r2SCAN run on Zr3Nb2N6 (space group C2/m) finished: E_form = -1.55 eV atom⁻¹
r2SCAN run on Co3H (space group P63/mmc) finished: E_form = 0.05 eV atom⁻¹
r2SCAN run on Pm4Bi2O9 (space group C2/m) finished: E_form = -2.89 eV atom⁻¹
r2SCAN+rVV10 run on CsBaAu3Sb2 (space group R-3m) finished: E_form = -0.61 eV atom⁻¹